First-principles data

[PBEsol ΔSCF on r2SCAN+rVV10 geometries] pristine AlN(101̄0), C atom (bonded to O and Mo, and to N of the surface; C-O 1.29 Å, C-Mo 2.20 Å, C-surface N 1.44 Å) of intact adsorbed Mo(CO)6, surface concentration Γ = 1.08 nm⁻² (remark: not checked against measurements; a bond of the surface opens; less sure, as electrons probably drifted into a level that the hole pulls down): core-level C 1s binding-energy shift (relative to C bonded to O and Mo in gaseous hexacarbonylmolybdenum) = -2.15 eV
[PBEsol ΔSCF on r2SCAN+rVV10 geometries] hydroxylated wurtzite ZnO(0001), with 5.6 bridging OH per nm², C atom (in C8H21N2Sn; bonded to 3 C and Sn) of the adsorbed product of the step O-H* + Sn(tBu)(NMe2)3 → O-Sn(tBu)(NMe2)2* + HNMe2, coverage 0.92 per nm² (remark: not checked against measurements; the slab has an unscreened polarization field; the product may have lower forms): core-level C 1s binding-energy shift (relative to C bonded to 3 C and Sn in gaseous Sn(tBu)(NMe2)3) = -2.11 eV
[PBEsol ΔSCF on r2SCAN+rVV10 geometries] clean β-Si₃N₄(0001) surface, C atom (in C12H9Co2O6; bonded to 3 H and C; one of 3 alike) of reacted dicobalt hexacarbonyl tert-butylacetylene (split into C12H9Co2O6 (on N and Si) and H (on N)), surface concentration Γ = 0.67 nm⁻² (remark: not checked against measurements; the surface is metastable, as it has a lower form; other products may be lower): core-level C 1s binding-energy shift (relative to C bonded to 3 H and C in gaseous CCTBA) = -0.64 eV
[r2SCAN ΔSCF on r2SCAN+rVV10 geometries] hydroxylated monoclinic ZrO₂ (1̄11) facet with 4.5 μ-OH groups per nm², C atom (in C7H11NZr; bonded to H, 2 C and Zr; one of 5 alike) of the adsorbed product of the step O-H* + O-Zr(C5H5)(NMe2)2* → (O)2Zr(C5H5)(NMe2)* + HNMe2 (earlier: ZrCp(NMe2)3 binds at O-H and loses NMe2 as HNMe2), surface concentration Γ = 0.75 nm⁻² (remark: not checked against measurements; the product may have lower forms): core-level C 1s binding-energy shift (relative to C bonded to H, 2 C and Zr in gaseous ZrCp(NMe2)3) = -0.82 eV, initial-state part of the C 1s shift (relative to C bonded to H, 2 C and Zr in gaseous ZrCp(NMe2)3) = 0.05 eV, final-state (screening) part of the C 1s shift (relative to C bonded to H, 2 C and Zr in gaseous ZrCp(NMe2)3) = -0.87 eV
[PBEsol ΔSCF on r2SCAN+rVV10 geometries] hydroxylated α-cristobalite SiO₂(101) (single silanols, 4.9 OH/nm²), C atom (in C6H17HfN2Se; bonded to 3 H and N; one of 2 alike) of the adsorbed product of the step O-Hf(NEtMe)3* + H2Se → O-Hf(NEtMe)2(SeH)* + HNEtMe (earlier: Hf(NEtMe)4 binds at O-H and loses NEtMe as HNEtMe), surface concentration Γ = 0.61 nm⁻² (remark: not checked against measurements; the product may have lower forms): core-level C 1s binding-energy shift (relative to C bonded to 3 H and N in gaseous Hf(NEtMe)4, a mean over 4 such atoms) = -0.18 eV
[RPBE ΔSCF on r2SCAN+rVV10 geometries] bare CoSi2(111), ending in a Si-Co-Si trilayer, C atom (bonded to H and 2 C; one of 5 alike) of intact adsorbed aniline, coverage 0.91 per nm² (remark: not checked against measurements): core-level C 1s binding-energy shift (relative to C bonded to H and 2 C in gaseous aniline, a mean over 5 such atoms, after adding the adsorbate-free surface's work function) = -0.32 eV
[PBEsol ΔSCF on r2SCAN+rVV10 geometries] fluorinated monoclinic HfO2(-111), with 18.3 F per nm², C atom (bonded to 3 H and C; C-C 1.54 Å; one of 2 alike) of intact adsorbed AlEt3, coverage 0.76 per nm² (remark: not checked against measurements; the surface is metastable, as it has a lower form; partly dissociated, with a bond stretched by over 18%; a bond of the surface opens): core-level C 1s binding-energy shift (relative to C bonded to 3 H and C in gaseous AlEt3) = -0.07 eV
[PBEsol ΔSCF on r2SCAN+rVV10 geometries] bare Ru(0001), C atom (in C2H6N; bonded to 3 H and N; one of 2 alike) of the adsorbed product of the step Ti(NMe2)4 → Ti(NMe2)3* + NMe2*, coverage 0.99 per nm² (remark: not checked against measurements; the product may have lower forms): core-level C 1s binding-energy shift (relative to C bonded to 3 H and N in gaseous Ti(NMe2)4, a mean over 8 such atoms, after adding the adsorbate-free surface's work function) = -0.45 eV
[PBEsol ΔSCF on r2SCAN+rVV10 geometries] Cl/Si(100)-(2×1) (1 ML, one Cl per dimer atom), C atom (in CH2O; bonded to 2 H and O, and to Si of the surface) of reacted HCHO (inserted into a surface Si-Si bond), surface concentration Γ = 0.85 nm⁻² (remark: not checked against measurements; other products may be lower): core-level C 1s binding-energy shift (relative to C bonded to 2 H and O in gaseous HCHO) = -3.72 eV
[RPBE ΔSCF on r2SCAN+rVV10 geometries] clean NiSi(010) surface (indexed in Pnma with b as the shortest axis), C atom (bonded to 3 H and N; one of 8 alike) of intact adsorbed Sn(NMe2)4, surface concentration Γ = 0.44 nm⁻² (remark: not checked against measurements; the thin slab distorts; the surface is metastable, as it has a lower form; at best metastable, as a reacted form is lower; a charge-transfer final state, so the main line may lie higher): core-level C 1s binding-energy shift (relative to C bonded to 3 H and N in gaseous Sn(NMe2)4, after adding the adsorbate-free surface's work function) = -1.13 eV
[r2SCAN ΔSCF on HSE06 geometries] SiO₂-covered 4H-SiC(112̄0), C atom (bonded to 1 C at 1.57 Å and 3 Si at 1.93 to 1.95 Å; 1.7 Å from the defect's centre; 3.9 Å into the 4H-SiC from the interface) at a Si vacancy (charge +1; spin moment 1 μB; 5.3 Å into the 4H-SiC from the interface) in a stack (remark: atoms' shifts narrowly missed their lab check; one small model of the interface; the mean of any spin-split line; atoms move off their sites): core-level C 1s binding-energy shift (relative to the mean line inside the 4H-SiC without the defect) = 1.21 eV
[r2SCAN ΔSCF on r2SCAN+rVV10 geometries] Si₀.₅Ge₀.₅(100)-2×1 with 1 ML of H (one on every dimer atom), C atom (in C4H9O; bonded to 2 H and 2 C; one of 2 alike) of reacted butanal (turned into C4H9O (with H from the slab, on Si)), surface concentration Γ = 0.82 nm⁻² (remark: not checked against measurements; one random arrangement of the alloy; other products may be lower): core-level C 1s binding-energy shift (relative to C bonded to 2 H and 2 C in gaseous butanal, a mean over 2 such atoms) = -1.81 eV, initial-state part of the C 1s shift (relative to C bonded to 2 H and 2 C in gaseous butanal, a mean over 2 such atoms) = -0.24 eV, final-state (screening) part of the C 1s shift (relative to C bonded to 2 H and 2 C in gaseous butanal, a mean over 2 such atoms) = -1.57 eV
[r2SCAN ΔSCF on r2SCAN+rVV10 geometries] pristine TiN(100), C atom (bonded to H and 2 C, and to Ti of the surface; C-C 1.36 to 1.48 Å, C-surface Ti 2.74 Å; one of 2 alike) of intact adsorbed pyridine, surface concentration Γ = 0.86 nm⁻² (remark: not checked against measurements): core-level C 1s binding-energy shift (relative to C bonded to H and 2 C in gaseous pyridine, the lower in binding energy of 2 such, after adding the adsorbate-free surface's work function) = -3.53 eV, initial-state part of the C 1s shift (relative to C bonded to H and 2 C in gaseous pyridine, the lower in binding energy of 2 such, after adding the adsorbate-free surface's work function) = -0.79 eV, final-state (screening) part of the C 1s shift (relative to C bonded to H and 2 C in gaseous pyridine, the lower in binding energy of 2 such, after adding the adsorbate-free surface's work function) = -2.74 eV
[r2SCAN ΔSCF on r2SCAN+rVV10 geometries] clean (110) surface of tungsten, C atom (bonded to H and 2 C, and to W of the surface; one of 2 alike) of intact adsorbed (benzene)(1,3-cyclohexadiene)ruthenium, surface concentration Γ = 0.88 nm⁻² (remark: not checked against measurements; partly dissociated, with a bond stretched by over 18%): core-level C 1s binding-energy shift (relative to C bonded to H, 2 C and Ru in gaseous Ru(C6H6)(chd), a mean over 6 such atoms, after adding the adsorbate-free surface's work function) = -1.77 eV, initial-state part of the C 1s shift (relative to C bonded to H, 2 C and Ru in gaseous Ru(C6H6)(chd), a mean over 6 such atoms, after adding the adsorbate-free surface's work function) = 0.68 eV, final-state (screening) part of the C 1s shift (relative to C bonded to H, 2 C and Ru in gaseous Ru(C6H6)(chd), a mean over 6 such atoms, after adding the adsorbate-free surface's work function) = -2.45 eV
[PBEsol ΔSCF on r2SCAN+rVV10 geometries] bare Cu(111), C atom (in CH3Al; bonded to 3 H and Al) of the adsorbed product of the step AlMe2* → AlMe* + Me* (earlier: AlMe3 monomer dissociates at its bond to Me), coverage 1.14 per nm² (remark: not checked against measurements; the product may have lower forms; the hole is probably overscreened in this small cell): core-level C 1s binding-energy shift (relative to C bonded to 3 H and Al in gaseous AlMe3, after adding the adsorbate-free surface's work function) = -0.67 eV
[PBEsol ΔSCF on r2SCAN+rVV10 geometries] bare amorphous InGaZnO4, C atom (bonded to H, 2 C and Co; one of 5 alike) of intact adsorbed CoCp(CO)2, coverage 0.86 per nm² (remark: not checked against measurements; one small patch, and a learned potential made the glass; a bond of the surface opens): core-level C 1s binding-energy shift (relative to C bonded to H, 2 C and Co in gaseous CoCp(CO)2) = -0.17 eV
[r2SCAN ΔSCF on r2SCAN+rVV10 geometries] OH-terminated α-Al₂O₃(11̄02) with terminal and bridging OH densities of 4.1 and 4.1 nm⁻², respectively, C atom (bonded to 3 H and C) of intact adsorbed EtSH, surface concentration Γ = 0.82 nm⁻² (remark: not checked against measurements; at best metastable, as a reacted form is lower): core-level C 1s binding-energy shift (relative to C bonded to 3 H and C in gaseous EtSH) = -0.75 eV, initial-state part of the C 1s shift (relative to C bonded to 3 H and C in gaseous EtSH) = 0.21 eV, final-state (screening) part of the C 1s shift (relative to C bonded to 3 H and C in gaseous EtSH) = -0.96 eV
[PBEsol ΔSCF on r2SCAN+rVV10 geometries] bare Ge(100) slab with p(2×2) dimer buckling, C atom (bonded to 3 H and Al, and to Ge of the surface) of intact adsorbed AlMe3, surface concentration Γ = 0.78 nm⁻² (remark: not checked against measurements; at best metastable, as a reacted form is lower): core-level C 1s binding-energy shift (relative to C bonded to 3 H and Al in gaseous AlMe3) = -0.26 eV
[r2SCAN ΔSCF on r2SCAN+rVV10 geometries] hydroxylated β-Ga2O3(010), with 5.8 terminal OH and 5.8 bridging OH per nm², C atom (in C2H6GaO3; bonded to 3 H and O) of the adsorbed product of the step O-GaMe2* + O3 → O-GaMe(OOOMe)* (earlier: GaMe3 binds at O-H and loses Me as CH4), coverage 0.73 per nm² (remark: not checked against measurements; the product may have lower forms): core-level C 1s binding-energy shift (relative to C bonded to 3 H and Ga in gaseous GaMe3) = 1.56 eV, initial-state part of the C 1s shift (relative to C bonded to 3 H and Ga in gaseous GaMe3) = 2.02 eV, final-state (screening) part of the C 1s shift (relative to C bonded to 3 H and Ga in gaseous GaMe3) = -0.46 eV
[r2SCAN ΔSCF on r2SCAN+rVV10 geometries] clean (110) surface of molybdenum, C atom (bonded to 3 H and C) of intact adsorbed BuPO3H2, surface concentration Γ = 0.65 nm⁻² (remark: not checked against measurements): core-level C 1s binding-energy shift (relative to C bonded to 3 H and C in gaseous BuPO3H2, after adding the adsorbate-free surface's work function) = -1.26 eV, initial-state part of the C 1s shift (relative to C bonded to 3 H and C in gaseous BuPO3H2, after adding the adsorbate-free surface's work function) = 0.75 eV, final-state (screening) part of the C 1s shift (relative to C bonded to 3 H and C in gaseous BuPO3H2, after adding the adsorbate-free surface's work function) = -2.01 eV
[RPBE ΔSCF on r2SCAN+rVV10 geometries] clean (111) surface of iridium, C atom (in C8H20N2Si; bonded to 3 H and C; one of 6 alike) of reacted SiH2(NHtBu)2 (split into C8H20N2Si (on Ir) and 2 × H (on Ir)), surface concentration Γ = 0.63 nm⁻² (remark: not checked against measurements; other products may be lower; the hole is probably overscreened in this small cell; a charge-transfer final state, so the main line may lie higher): core-level C 1s binding-energy shift (relative to C bonded to 3 H and C in gaseous SiH2(NHtBu)2, after adding the adsorbate-free surface's work function) = 0.07 eV
[HSE06 ΔSCF on r2SCAN+rVV10 geometries] pristine Cu₂O(111), C atom (bonded to 2 O and C) of intact adsorbed acetic acid, surface concentration Γ = 0.81 nm⁻² (remark: not checked against measurements; another termination may be more stable; the surface is metastable, as it has a lower form; includes a rearrangement of the slab; less sure, as electrons probably drifted into a level that the hole pulls down): core-level C 1s binding-energy shift (relative to C bonded to 2 O and C in gaseous AcOH) = -1.38 eV
[HSE06 ΔSCF on r2SCAN+rVV10 geometries] GaN(0001), with OH on three in four of the top Ga atoms and H2O on the rest, C atom (in C2H6In; bonded to 3 H and In; one of 2 alike) of the adsorbed product of the step O-H* + InMe3 → O-InMe2* + CH4, coverage 0.95 per nm² (remark: not checked against measurements; the slab has an unscreened polarization field; the surface is metastable, as it has a lower form; the product may have lower forms): core-level C 1s binding-energy shift (relative to C bonded to 3 H and In in gaseous InMe3) = -0.74 eV
[HSE06 ΔSCF on r2SCAN geometries] 4H-SiC (P63mc), Sc on Si's site next to interstitial F, 4H polytype, charge 0, on the C site with 4 Si at 1.89 Å and the Si site with 4 C at 1.88 to 1.89 Å, atom: C with 1 F at 1.43 Å and 3 Si at 1.87 Å, 1.4 Å from the defect (remark: such values missed their lab check): core-level C 1s binding-energy shift (relative to the same site in the perfect crystal) = 2.24 eV, core-level C 1s binding-energy shift (relative to the mean over C's sites in the perfect crystal) = 2.26 eV
[RPBE ΔSCF on r2SCAN+rVV10 geometries] bare θ-TaN(0001), ending in Ta, C atom (in C5HF6O2; bonded to O and 2 C, and to Ta of the surface; one of 2 alike) of reacted hexafluoroacetylacetone (enol) (split into C5HF6O2 (on Ta) and H (on Ta)), surface concentration Γ = 1.12 nm⁻² (remark: not checked against measurements; the surface is metastable, as it has a lower form; other products may be lower): core-level C 1s binding-energy shift (relative to C bonded to O and 2 C in gaseous Hhfac, a mean over 2 such atoms, after adding the adsorbate-free surface's work function) = -3.92 eV